## amorphous SiO2 with 4.1 OH per nm², reaction Mo(CO)6 → Mo(CO)5* + CO at a full inhibitor layer of butyl(dimethylamino)dimethylsilane (bound by SiMe2(nBu)(NMe2) + H* → SiC6H15* + C2H7N; 2.1 per nm²), 1.45 nm² cell, gas at 10 Pa
transition-state theory on ωB97M-V//r²SCAN+rVV10 results
remark: not checked against measurements; one patch of a glass that a learned potential made; the slab has a lower form; with estimated vibrations
log10 of the net rate per site in s⁻¹, ignoring competing reactions (150 °C): -13.1
log10 of the net rate per site in s⁻¹, ignoring competing reactions (250 °C): -10.7
log10 of the net rate per site in s⁻¹, ignoring competing reactions (350 °C): -9.0

## a-Si₃N₄ slab terminated by NH₂ (4.3 nm⁻²) and NH (4.3 nm⁻²), reaction [CO2]H* + RuO4 → [CO2]ORuO2(OH)* at a full inhibitor layer of HCOOH (bound by HCOOH + NH2* → CHO2* + NH3; 4.3 per nm²), less one molecule per cell,, at a gas pressure of 10 Pa, in a 1.16 nm² simulation cell
transition-state theory on HSE06-D3(BJ)//r²SCAN+rVV10 results
remark: not checked against measurements; its edge-sharing tetrahedra may be unusually reactive; one patch of a glass that a learned potential made; the slab has a lower form; with estimated vibrations
log10 of the net rate per site in s⁻¹, ignoring competing reactions (150 °C): -0.8
log10 of the net rate per site in s⁻¹, ignoring competing reactions (250 °C): -0.6
log10 of the net rate per site in s⁻¹, ignoring competing reactions (350 °C): -0.4

## pristine W(110), reaction Si(nPr)(OMe)3 → Si(nPr)(OMe)2* + OMe* (Si(nPr)(OMe)3 = trimethoxy(propyl)silane), at a gas pressure of 10 Pa, in a 1.13 nm² simulation cell
transition-state theory on rev-vdW-DF2//r²SCAN+rVV10 results
remark: this method missed its lab check on sticking probabilities; the adsorbed molecule has a nearly broken bond
log10 of the net rate per site in s⁻¹, ignoring competing reactions (150 °C): 4.3
log10 of the net rate per site in s⁻¹, ignoring competing reactions (250 °C): 4.3
log10 of the net rate per site in s⁻¹, ignoring competing reactions (350 °C): 4.1
log10 of the net rate per site in s⁻¹, ignoring competing reactions (450 °C): 1.7

## a-HfO₂ with a surface OH coverage of 6.7 per nm², reaction O-H* + HfCp(NMe2)3 → O-Hf(C5H5)(NMe2)2* + HNMe2 (HfCp(NMe2)3 = (cyclopentadienyl)tris(dimethylamido)hafnium) at a full inhibitor layer of trimethoxy(propyl)silane (bound by Si(nPr)(OMe)3 + H* → SiC5H13O2* + CH4O; 2.5 per nm²), less one molecule per cell,, at a gas pressure of 10 Pa, in a 1.19 nm² simulation cell
transition-state theory on ωB97M-V//r²SCAN+rVV10 results
remark: not checked against measurements; one patch of a glass that a learned potential made; with estimated vibrations
log10 of the net rate per site in s⁻¹, ignoring competing reactions (150 °C): -10.3
log10 of the net rate per site in s⁻¹, ignoring competing reactions (250 °C): -9.3
log10 of the net rate per site in s⁻¹, ignoring competing reactions (350 °C): -8.7